crystal; space group; case; functional; remark; calculated minimum direct band gap [eV]; observed
GaAl4Sb5; I-4m2; (100) surface, 6.5 Å film; HSE03; -; 0.852; Al0.8Ga0.2Sb (alloy, F-43m): band gap = 1.49 eV (300 K, cast ingot, p-type 8.6e17 to 2.8e18 cm-3, optical)
NaAgIn2Te4; I-42m; -; DFT-HSE06; -; 1.060; -
francium thallium bromide (Fr4TlBr5); No. 79; -; DFT-HSE06; -; 4.868; -
InBiS2; C2/m; (010) surface, 5.6 Å film; HISS; -; 1.534; -
RhGeTe; Pbca; (100) surface, 9.5 Å film; N12; doubtful: the gap is so narrow that the bands may be crossed or inverted; 0.188; -
Sb6S4Se2Te3; No. 8; -; GW (G0W0@r2SCAN); -; 0.588; -
sodium aluminum selenide (NaAlSe2); No. 122; (110) facet, 4.7 Å thick film; rev-vdW-DF2; -; 2.705; -
CaYIr intermetallic; No. 216; (110) facet, 7.1 Å thick film; N12-SX; doubtful: the gap is so narrow that the bands may be crossed or inverted; 0.136; -
lithium thallium chloride (Li2TlCl3); No. 71; (010) facet, 10.2 Å thick film; mBEEF; -; 4.644; -
ordered InP0.5As0.5; No. 26; (010) facet, 21.9 Å thick film; DFT-HSE06; -; 1.176; -
barium hexafluorotitanate; -; (11-20)-oriented film, around 7 angstroms thick, outermost fluorine swapped out for chlorine; DFT-PBEsol; -; 2.770; -
RbInPo; No. 63; (001) facet, 13.8 Å thick film; HSEsol; -; 0.889; -